{"formula": "Si-doped GaAlAs2 (P-4m2, 1.4×10²¹ cm⁻³, 6.25% of As sites substituted)", "case": "ordered alloy, periodic array of neutral dopants, at the undoped r2SCAN lattice, no spin-orbit coupling", "xc": "r²SCAN", "remark": "not checked against measurements", "change in energy on doping of the lowest level arising from the conduction band edge splitting [eV]": 0.062, "spectral weight of the lowest level formed by splitting of the conduction band edge Ec [%]": 50, "ΔE of the second-lowest split CBM level (doped minus undoped) [eV]": 0.174, "CB-edge spectral weight in the 2nd-lowest split level [%]": 48}
{"formula": "chlorine-doped 2H-WS2 (P63/mmc) at a doping concentration of 2.3×10²¹ cm⁻³ (6.25% of S sites)", "case": "bulk layered crystal, periodic array of neutral dopants, at the undoped r2SCAN+rVV10 lattice, site symmetry 3m, no spin-orbit coupling", "xc": "HSE06 on r²SCAN+rVV10 geometries", "remark": "not checked against measurements; another form is close in energy, and other methods may prefer it", "change in energy on doping of the lowest level arising from the conduction band edge splitting [eV]": -0.608, "spectral weight of the lowest level formed by splitting of the conduction band edge Ec [%]": 20, "ΔE of the second-lowest split CBM level (doped minus undoped) [eV]": -0.322, "CB-edge spectral weight in the 2nd-lowest split level [%]": 29, "energy change from undoped to doped crystal for the third-lowest sublevel of the conduction band minimum [eV]": -0.131, "spectral weight of the third-lowest split conduction-band-edge level [%]": 29}